DFT results

Q: What does r2SCAN give for ThLu3 in P63/mmc?
A: The cell volume per atom is 30.3 Å³/atom.

Task: estimate the HSE06 result for Lu2W3O12 (lutetium tungstate) in Pbcn.
Answer: cell volume per atom 20.5 Å³/atom

Q: What does r2SCAN give for Sn16Cu47Mn in Cm?
A: The cell volume per atom is 14.1 Å³/atom.

Task: estimate the HSE06 result for CaSb2Te4 in R-3m.
Answer: cell volume per atom 35.3 Å³/atom